DFT results

When the gas-phase fragmentation of SeH(SH)⁺ to H⁺ and neutral Se(SH) is calculated with ωB97M-V//ωB97X-D3(BJ) (remark: not checked against measurements), the reaction energy for dissociation at 0 K is 7.52 eV.
We ran ωB97M-V//ωB97X-D3(BJ) on the gas-phase dissociation Mo(iPrCp)H⁺ → MoH + iPrCp⁺ (rearranged) (remark: not checked against measurements; a ground state's spin is unsure) and found that its reaction energy for dissociation at 0 K is 4.11 eV.
When the gas-phase dissociation GaH(OMe)2⁺ (rearranged) → Ga(OMe)2 + H⁺ is calculated with ωB97M-V//ωB97X-D3(BJ) (remark: not checked against measurements), the reaction energy for dissociation at 0 K is 8.03 eV.
We ran ωB97M-V//ωB97X-D3(BJ) on the gas-phase dissociation TiF2Cl⁺ → TiFCl⁺ + F (remark: not checked against measurements) and found that its reaction energy for dissociation at 0 K is 4.75 eV.
When gas-phase cleavage of the Sr⁺–H bond in SrH⁺ to give Sr⁺ and H is calculated with ωB97M-V//ωB97X-D3(BJ) (remark: not checked against measurements), the reaction energy for dissociation at 0 K is 2.23 eV.
We ran ωB97M-V//ωB97X-D3(BJ) on the gas-phase dissociation Ge(NMe2)3⁺ → Ge(NMe2)2⁺ + NMe2 (remark: not checked against measurements) and found that its reaction energy for dissociation at 0 K is 2.74 eV.
When the gas-phase dissociation Hf(NMe2)3(NEtMe)⁻ → Hf(NMe2)2(NEtMe) + NMe2⁻ is calculated with ωB97M-V//ωB97X-D3(BJ) (remark: not checked against measurements; the ion is at best metastable), the reaction energy for dissociation at 0 K is 3.00 eV.
We ran ωB97M-V//ωB97X-D3(BJ) on the gas-phase dissociation InMe2(iBu)⁺ → InMe(iBu) + CH3⁺ (remark: not checked against measurements) and found that its reaction energy for dissociation at 0 K is 4.91 eV.
When the gas-phase dissociation Mg(NEt2)(OH)⁻ → Mg(NEt2) + OH⁻ is calculated with ωB97M-V//ωB97X-D3(BJ) (remark: not checked against measurements), the reaction energy for dissociation at 0 K is 3.22 eV.
When the gas-phase dissociation CF3COMe⁺ → CF3CO⁺ + CH3 (parent molecule: 1,1,1-trifluoroacetone) is calculated with ωB97M-V//ωB97X-D3(BJ) (remark: not checked against measurements), the reaction energy for dissociation at 0 K is 1.94 eV.
We ran ωB97M-V//ωB97X-D3(BJ) on the unimolecular decomposition Ge(SiH$_3$)$_4$⁻ → SiH$_3$ + Ge(SiH$_3$)$_3$⁻ in vacuum (remark: not checked against measurements) and found that its reaction energy for dissociation at 0 K is 0.65 eV.
We ran ωB97M-V//ωB97X-D3(BJ) on the gas-phase dissociation ZrMeCl3⁺ → ZrCl3⁺ + CH3 (remark: not checked against measurements) and found that its reaction energy for dissociation at 0 K is 1.23 eV.